PBEsol run on orthorhombic calcium zinc aluminum silicide (CaZn2AlSi) (Imm2) finished: bulk elastic modulus = 74 GPa
MACE-MPA-0 (machine-learned potential) run on LaYCu4Si4 (Cmmm) finished: bulk elastic modulus = 107 GPa
PET-MAD-S 1.6 (machine-learned potential) run on NbMoPd4 (Pmmm) finished: bulk elastic modulus = 194 GPa
PET-OMat-S (machine-learned potential) run on monoclinic SnGe5Se3Te3 (Cm) finished: bulk elastic modulus = 32 GPa